Ca<sub>2</sub>YCu<sub>4</sub>Ge<sub>4</sub> [C2/m, No. 12] was studied in r2SCAN meta-GGA, where its DOS within ~0.4 eV of E<sub>F</sub> equals 0.383 states/eV per atom.